Simulation summary

* CuAu-I ordered In0.5Ga0.5As in P-4m2, tetragonal, external pressure of 6 GPa: PET-MAD-S 1.6 (machine-learned potential) softest optical mode frequency at q = 0 (negative if unstable) 55.53 1/cm
* In2ScAlO4 in P-3m1, trigonal: PBE+U softest optical mode frequency at q = 0 (negative if unstable) 39.19 1/cm
* ordered KCl0.5Br0.5 in R-3m, rhombohedral: DFT-PBE softest optical mode frequency at q = 0 (negative if unstable) 78.74 1/cm
* ordered Ga0.5Al0.5Sb in P-4m2, tetragonal: MACE-MPA-0 (machine-learned potential) softest optical mode frequency at q = 0 (negative if unstable) 63.38 1/cm